DFT results

The Na–B complex (NaMg–BMg) in periclase (MgO) (charge +1, spin 1/2, about C1 symmetry, nucleus: Mg with 6 O at 2.02 to 2.12 Å, 2.11 Å from the atom with the most spin) was studied in HSE06 hybrid DFT (remark: the isotropic part lacks core polarization), where its smallest-magnitude principal value of the ²⁵Mg hyperfine tensor equals 3.41 MHz, its intermediate-magnitude principal value of the ²⁵Mg hyperfine tensor equals 5.82 MHz and its largest-magnitude ²⁵Mg A-tensor eigenvalue equals 5.84 MHz.